Calculated properties

[PBE0-D3(BJ)//ωB97X-D3(BJ)] gaseous SbH2(SiMe3), name: dihydrido(trimethylsilyl)antimony (remark: not checked against measurements): first vertical ionization energy = 8.41 eV, ionization energy (adiabatic) = 7.79 eV
[r2SCAN on r2SCAN+rVV10 geometries] α-cristobalite SiO2(101) with 4.9 single silanols per nm², surface O atom (bonded to H and Si, and to Ru of the adsorbate; 0.1 Å above the adsorbate-free surface's top heavy atom) beside the adsorbed product of the step O-Ru(C5H5)* + N2H4 → O-Ru(NHNH2)* + CpH (earlier: RuCp2 binds at O-H and loses Cp as CpH), coverage 0.61 per nm² (remark: the product may have lower forms): O Bader charge (ground state) = -1.43 e, atoms-in-molecules (AIM) charge on O with the core vacancy present and its charge counted = -0.86 e
[scalar-relativistic CCSD(T)] an isolated pair of neutral Al and Ca atoms, lowest electronic state found, spin-unrestricted (remark: unlike r2SCAN's): 2M_S at R = 1.1 Å = 1, 2M_S at R = 2.6 Å = 1
[r²SCAN] Cl occupying the oxygen site in amorphous 1:4:1 In-Ga-Zn oxide, O site, originally CN = 3 with r(O–Ga) = 1.83, 1.87 Å and r(O–In) = 2.25 Å (remark: a learned potential made the glass; not checked against measurements; one site in one model): (1+/1-) level's depth below the conduction band minimum = -0.75 eV